YTe2Se (Cmcm) by DFT-HSE06 => theoretical band gap 0.00 eV
tetragonal FeCoPdPt (I-4m2, No. 119) by DFT-r2SCAN => spectral reflectance R(λ) at 450 nm 62 %, spectral reflectance R(λ) at 550 nm 64 %, spectral reflectance R(λ) at 633 nm 65 %, spectral reflectance R(λ) at 650 nm 65 %
orthorhombic YMoN3 (Cmcm, No. 63) by DFT-r2SCAN => electron effective mass along a 0.49 m₀, conduction-band effective mass along c 0.79 m₀
rhombohedral Sc4PdPt2Au (R-3m, No. 166) by DFT-r2SCAN => resistivity × MFP, worst axis 11.1 ×10⁻¹⁶ Ω m²
cubic Ba2ScGeO6 (Fm-3m, No. 225) by DFT-r2SCAN => color coordinate L* 29, redness (a*) -1, CIELAB b* -11, CIE 1976 a,b chroma 11
cubic Rb2AgGaF6 (Fm-3m, No. 225) by DFT-r2SCAN => mean atoms-in-molecules (AIM) basin volume for Rb 24.5 Å3, mean atoms-in-molecules (AIM) basin volume for Ag 18.3 Å3, mean atoms-in-molecules (AIM) basin volume for Ga 6.4 Å3, mean atoms-in-molecules (AIM) basin volume for F 14.3 Å3
rhombohedral ordered Mg1.5Zn3.5Cu (R-3m, No. 166) by DFT-r2SCAN (remark: metallic, and in good metals electrons carry most of the heat) => Pugh's ratio B/G 1.59, speed of longitudinal sound waves 5.15 km s⁻¹, shear-wave speed c_s 3.01 km s⁻¹, mean sound velocity v_m 3.34 km s⁻¹, Debye characteristic temperature 400 K, κ_L,min 1.0 W/mK
C12H14AgN3O3S (Pc) by r²SCAN+rVV10 => mean atoms-in-molecules (AIM) basin volume for Ag 22.0 Å3, mean atoms-in-molecules (AIM) basin volume for C 9.6 Å3, mean atoms-in-molecules (AIM) basin volume for O 17.5 Å3, mean atoms-in-molecules (AIM) basin volume for N 13.1 Å3, mean atoms-in-molecules (AIM) basin volume for H 5.8 Å3, mean atoms-in-molecules (AIM) basin volume for S 5.0 Å3
tetragonal Zr4NiIr (I422, No. 97) by DFT-r2SCAN => E_f -0.52 eV per atom
Ba2Au15Sn2 (R-3m) by DFT-r2SCAN => Ba 5p orbital occupancy per atom 6.0, DOS-weighted average of E − E_F over occupied Ba 5p states -13.69 eV, Au 5d orbital occupancy per atom 9.8, DOS-weighted average of E − E_F over occupied Au 5d states -4.43 eV, Sn 5s orbital occupancy per atom 1.7, DOS-weighted average of E − E_F over occupied Sn 5s states -7.08 eV
orthorhombic Cs2MgSiS4 (Fddd, No. 70) by DFT-HSE06 => theoretical band gap 4.32 eV
tetragonal Rh5Ge7 (I4mm, No. 107) by DFT-r2SCAN => color coordinate L* 77, redness (a*) -2, CIELAB b* 3, CIE 1976 a,b chroma 4